Calculated properties

ordered Sc0.5Ga0.5N in R-3m, (11-20) slab, 4.6 Å thin film by PBE => electron affinity 3.54 eV
α-GeTe in R3m, (11-20) surface, 6.3 Å film by HSE06@PBE => electron affinity 4.16 eV; vs experimental value: GeTe (R3m): electron affinity 4.2 eV (2e+20 carriers per cm³, from Al-Al2O3-GeTe junction, tunnelling)
Al5P4As in Imm2, (100) surface, 3.9 Å film by PBEsol => electron affinity 3.83 eV
ordered Sb2S1.5Se1.5 in P2/m, 2D form, 3 ML by PBE+D3 => electron affinity 4.98 eV